Simulation summary

compound & case & functional & remark & result \\
\hline
amorphous HfO2 surface bearing 6.7 OH groups per nm² & reaction [C5H7O2]* + Hf(NEtMe)4 → NEtMe* + [C5H7O2]Hf(NEtMe)3* (Hf(NEtMe)4 = tetrakis(ethylmethylamido)hafnium) at a full inhibitor layer of acetylacetone (enol) (bound by Hacac + OH* → C5H7O2* + H2O; 3.3 per nm²), less one molecule per cell,, A = 1.19 nm² per cell & rev-vdW-DF2//r2SCAN+rVV10 & not checked against measurements; crowded by its periodic images; from a constrained structure, not a true saddle; one patch of a glass that a learned potential made & Ea from the adsorbed state 2.44 eV \\
hydrogenated amorphous silicon carbonitride (a-SiCN:H, 39 at.% H, Si36N22C28H54 cell) & reaction Si-N + HBr → Si-Br + H-N of one molecule with one Si-N bond, N bound to 3 Si is displaced from Si with 1 N and 3 C ligands, at a single representative 1.77 Å bond forming Si–N–Si angles of 113° and 119° & r2SCAN on r2SCAN+rVV10 geometries & barely checked against measurements; the glass is a bond-switching model; probably about 0.2 eV too low, to judge by coupled cluster on molecules; the highest of 2 saddles; the molecule is no longer intact at the start & ΔE‡ relative to the molecule's lowest minimum beside the bond 1.52 eV \\